DFT results

Compound; Symmetry; Functional; Remark; Result
CdO6SiTe; P312; BEEF-vdW; -; lowest optical-branch frequency at the BZ center (negative for an imaginary mode) 122.4 cm⁻¹
AsBa2Li2P; P-6m2; r²SCAN; doubtful; effective mass of electrons 0.30 m_e
Cu3MgPd2; P4/mmm; BEEF-vdW; -; cell volume per atom 14.6 Å^3/atom
PdPtSr2; Fm-3m; GGA-PBEsol; -; E_form -0.57 eV/atom